DFT results

1. GdAlH6 (space group R-3m), on the lattice of PrAlH6: sX-LDA largest spin moment on one atom 6.886 μB